Simulation summary

Within PBE0-D3(BJ)//ωB97X-D3(BJ), the gas-phase electron-impact dissociative ionization SF₃ + e⁻ → F⁺ + SF₂ + 2e⁻ (remark: not checked against measurements) is found to have a thermochemical threshold at 0 K of 20.03 eV.

The etch reaction HfF4(s) + Hacnac(g) → HfF3(acnac)(g) + HF(g) (acnac = 4-iminopent-2-en-2-olate) of bulk solid HfF₄ (C2/c) was studied in RPBE//r2SCAN+rVV10 (remark: only r2SCAN+rVV10 has a lab check's verdict), where its overall reaction energy per atom removed equals 0.59 eV.

Within RPBE, ZrGa2-type Al₂Ti (a < b setting) (remark: not checked against measurements) is found to have an e-ph coupling constant of 0.196, an a-axis transport EPC constant of 0.222, an electron–phonon transport coupling parameter λtr for current along b of 0.214, a transport electron-phonon coupling strength λtr for current along c of 0.215 and a logarithmically averaged phonon energy ħω_log of 26.4 meV.

Within B3LYP-D4/C-PCM, the third intermediate in the aqueous cleavage of the Si-O bond of SiF3-OSiH3 (a cluster model of SiO2) by H2PO4⁻ (3 further explicit waters, etchant at 1 mol/L, associative path; at this point: adduct) is found to have an interatomic distance r(Si-O) for the bond to the departing group of 1.800 Å.

A surface Hf atom (bonded to 6 O, and to N of the adsorbate; 1.5 Å below the adsorbate-free surface's top heavy atom) beside the adsorbed product of the step O-H* + O-Hf(C5H5)(NMe2)2* → (O)2Hf(C5H5)(NMe2)* + HNMe2 (earlier: HfCp(NMe2)3 binds at O-H and loses NMe2 as HNMe2) on surface-hydroxylated m-HfO₂(1̄11) (2.3 OH_t and 2.3 OH_br per nm²) (θ = 0.76 nm⁻²) was studied in HSE06 ΔSCF on r2SCAN+rVV10 geometries (remark: its lab check passed, but had no case like this; the product may have lower forms; less sure for a transition metal in a compound), where its Hf 4f7/2 BE shift from the substrate signal equals -0.07 eV.

Within HISS, a regular Ga atom (as a self-trapping site) near the interface of amorphous HfO2 on amorphous InGaZnO4 (6.4 Å into the amorphous InGaZnO4 from interface 1, at a site bonded to 4 O, Fermi level at the VBM of amorphous InGaZnO4) (remark: one site in one model; not checked against measurements) is found to have a formation energy referenced to the neutral as-built site, charge state 0 of 0.00 eV.

Within scalar-relativistic ωB97M-V, an isolated system of one neutral arsenic atom and one neutral lanthanum atom (lowest electronic state found, relative to the separated-atom limit) (remark: not checked against measurements) is found to have a two-body interaction energy at 1.3 Å separation of 65.77 eV, a two-body interaction energy at 1.4 Å separation of 43.91 eV, a two-body interaction energy at 1.5 Å separation of 28.60 eV, a two-body interaction energy at 1.6 Å separation of 17.83 eV, a two-body interaction energy at 1.8 Å separation of 5.463 eV and a two-body interaction energy at 2 Å separation of -0.180 eV.

Within PBEsol with a finer k-mesh on r2SCAN+rVV10 geometries, a wurtzite Al₀.₆₇Sc₀.₃₃N(0001) thin-film capacitor with its top and bottom Al(111) electrodes shorted together (10-cation-layer monodomain film, zigzag-chain ordering of the minority cation, abrupt interfaces, face-centered cubic aluminum strained to match) (remark: the same calculation in HSE06 missed its lab check; an electrode reconstructed) is found to have a Φn (P pointing away from the interface) of 0.69 eV, an electron Schottky barrier height with polarization pointing toward the interface of 0.83 eV, a hole SBH at the interface on the tail side of the polarization vector of 2.16 eV and a hole Schottky barrier height with polarization pointing toward the interface of 2.02 eV.